La2O(CN2)2 [C2/c], (100) surface by r2SCAN → ionization potential 6.46 eV
Cr3Ge [Pm-3n], elements: metals by PBEsol → energy of the cheapest swap of two unlike atoms 2.53 eV
RuTlSn4 [Cmcm] by r2SCAN+rVV10 → net moment 0.00 μB per atom
CaBi4O9 [Cmc21], (510) surface by r2SCAN → surface energy 0.92 J/m²